First-principles data

rhombohedral Mg₂Ag₃O₃ (space group R-3m, no. 166) by DFT (r2SCAN) → formation enthalpy -1.5 eV/atom
monoclinic W₃Ni₂Cs₂O₁₂ (space group C2/c, no. 15) by r2SCAN+U → formation enthalpy -2.0 eV/atom
CaTcRuGe2 (space group I-4m2) by DFT (r2SCAN) → formation enthalpy -0.4 eV/atom
rhombohedral TaTiCaLiO₆ (space group R3, no. 146) by DFT (r2SCAN) → formation enthalpy -3.2 eV/atom
cubic SnAuLi₂ (space group F-43m, no. 216) by DFT (r2SCAN) → formation enthalpy -0.5 eV/atom
triclinic Cu₃K₅O₄ (space group P-1, no. 2) by r2SCAN+U → formation enthalpy -1.2 eV/atom
tetragonal SnIn₂₂ZnO₃₂ (space group P-42m, no. 111) by DFT (PBEsol) → formation enthalpy -1.5 eV/atom
Ca2PbS3 (space group Cmcm) by r2SCAN+rVV10 → formation enthalpy -1.9 eV/atom
tetragonal MnLa₃ON₄ (space group I4/mcm, no. 140) by r2SCAN+U → formation enthalpy -1.6 eV/atom
tetragonal AlMoP (space group P4/nmm, no. 129) by DFT (r2SCAN) → formation enthalpy -0.5 eV/atom
rhombohedral Bi₃Pb (space group R-3m, no. 166) by r2SCAN+rVV10 → formation enthalpy 0.0 eV/atom
monoclinic V₂CrFe₂LiO₈ (space group Cm, no. 8) by r2SCAN+U → formation enthalpy -2.2 eV/atom
Ca4PtGa12 (space group Im-3m) by DFT (r2SCAN) → formation enthalpy -0.5 eV/atom
trigonal AlMgLiF₆ (space group P321, no. 150) by DFT (r2SCAN) → formation enthalpy -3.7 eV/atom
La4MgAl2SiO12 (space group R-3) by DFT (r2SCAN) → formation enthalpy -3.5 eV/atom
rhombohedral TaHf₆N₇ (space group R-3, no. 148) by DFT (r2SCAN) → formation enthalpy -1.8 eV/atom
monoclinic Zn₃GeP₂Se₂ (space group Pm, no. 6) by r2SCAN+rVV10 → formation enthalpy -0.5 eV/atom
KCuZnAs (space group R3m) by r2SCAN+rVV10 → formation enthalpy -0.1 eV/atom
AlNb3O8 (space group P-4m2) by DFT (r2SCAN) → formation enthalpy -2.8 eV/atom
monoclinic MoWCuO₇ (space group C2, no. 5) by DFT (r2SCAN) → formation enthalpy -1.9 eV/atom
trigonal Al₂SeO₆ (space group P321, no. 150) by DFT (r2SCAN) → formation enthalpy -2.1 eV/atom
tetragonal LaSr₂O₃ (space group I4/mmm, no. 139) by DFT (PBEsol) → formation enthalpy -2.8 eV/atom
orthorhombic ZnGeP₂ (space group Pna2₁, no. 33) by hybrid DFT (HSE06) → formation enthalpy -0.3 eV/atom; vs experiment: ZnGeP2 (I-42d): formation enthalpy -96.7 kJ/mol
rhombohedral Be₂V₄C₅ (space group R-3m, no. 166) by DFT (r2SCAN) → formation enthalpy -0.4 eV/atom
trigonal NbTlO₂F₂ (space group P31m, no. 157) by r2SCAN+rVV10 → formation enthalpy -2.7 eV/atom
trigonal Al₁₈ScN₁₇ (space group P3m1, no. 156) by DFT (r2SCAN) → formation enthalpy -1.5 eV/atom
cubic Mo₄CoMgO₈ (space group F-43m, no. 216) by DFT (r2SCAN) → formation enthalpy -1.9 eV/atom
tetragonal Mn₂N (space group P4₂/mnm, no. 136) by DFT (r2SCAN) → formation enthalpy -0.5 eV/atom
Fe2Si3 (space group Pbcn), no spin by DFT (r2SCAN) → formation enthalpy -0.2 eV/atom
rhombohedral Bi₇Pb₂Se (space group R3m, no. 160) by r2SCAN+rVV10 → formation enthalpy -0.1 eV/atom
monoclinic V₃CrAl₂O₁₂ (space group C2/m, no. 12) by r2SCAN+U → formation enthalpy -2.6 eV/atom
tetragonal GaCaBaNaS₄ (space group I-4, no. 82) by DFT (r2SCAN) → formation enthalpy -1.7 eV/atom